Simulation summary

With GGA-PBE, we obtain for HgTiN2 (space group P3m1) (remark: without LO-TO splitting) a top optical phonon of 787 cm-1.
With PBE+D3(BJ), we obtain for a sheet of ZrSSe (space group P-3m1) (N = 4 layers) a mean distance to the nearest neighbour of 2.600 Å, a height between the outermost atoms of 20.74 Å and a mean spacing of the layers of 5.921 Å.
Calculations on As replacing Se in ordered MgSe0.25Te0.75 (space group P-4m2) (1 of 4 replaced) with HSE06@PBE yield a theoretical widest gap near the Fermi level of 1.786 eV, a theoretical gap between filled and empty levels of 1.032 eV, a net spin moment of the cell of 1 μB and a largest spin moment on one atom of 0.212 μB.
Calculations on the (100) facet of ordered Sn0.5Ge0.5O2 (space group Pmn21) (9.3 Å slab) with rigid-ion Morse (force field) yield a surface energy of 2.18 J/m2.